Calculated properties

Within WC+SOC, cubic Sc3Zn [Pm-3m] is found to have a DOS within ~0.2 eV of EF of 1.484 states/eV per atom and a mean Fermi speed of 1.715 10⁵ m/s.
Within r²SCAN, Be2Si2P3Sb [C2] is found to have a bulk modulus K of 88 GPa.